First-principles data

| Formula | Symmetry | Theory | Shortest Mo–X distance (X in the first shell) [Å] | Longest Mo bond length in the first coordination shell [Å] |
|---|---|---|---|---|
| NbW2MoSi8 | P2/m | LDA | 2.604 | 2.624 |
| Ti2MoFe | P2/m | PBE | 2.605 | 3.097 |
| W3Mo | P2/m | PBEsol | 2.724 | 2.729 |
| NbW2Mo | Pm | r2SCAN | 2.755 | 2.793 |